Task: estimate the r2SCAN meta-GGA result for a W-for-Ta substitution in Ba2AlTaO6 (Fm-3m) (1 in 4).
Answer: total magnetic moment per cell 1 μ_B